DFT results

NiCuTe [F-43m] was studied in PET-OMat-S (machine-learned potential), where its formation energy equals -0.09 eV/atom.

YTeCl [P4/nmm] was studied in PET-OMat-S+D3(BJ) (machine-learned potential), where its formation energy equals -1.96 eV/atom.